- palladium chromium fluoride PdCrF6 (P-1, #2), temperature: 600 K: r2SCAN+U cubic anharmonic force as a percentage of the harmonic force at classical thermal displacements 27, percentage contribution of four-phonon processes to the scattering of heat-carrying phonons 12, percentage of κ_lat carried by phonon coherences 12
- βII-Li2ZnSiO4, temperature: 600 K: DFT (r2SCAN) cubic anharmonic force as a percentage of the harmonic force at classical thermal displacements 23, percentage contribution of four-phonon processes to the scattering of heat-carrying phonons 8, percentage of κ_lat carried by phonon coherences 8